First-principles data

Formula  Symmetry  Method  Remark  Energy of formation [eV/atom]
Zn2Hg3S2Te3  Cm  PBEsol  -  -0.29
Au2Ga  #225  PBEsol  -  -0.12
Sc2Fe9Ga  #123  PBEsol  -  0.02
Sc2FeAlC  #123  PBEsol  -  -0.48
Hf4GaC2Te  #187  r2SCAN  -  -0.90
Ba4AsTe3  #221  r2SCAN  -  -1.80
Zr3MnPd4  #123  r2SCAN  -  -0.55
Ge7C  #6  optB88-vdW  doubtful: it includes the strain energy of another functional's geometry  0.33
Ti8Pt  I4/mmm  PBEsol  -  -0.21
Sr4Zr4O11  #38  WC  doubtful: it includes the strain energy of another functional's geometry  -3.33
Zr4NbN4  #87  PBEsol  -  -1.72
RbAuF4  #123  r2SCAN  -  -1.77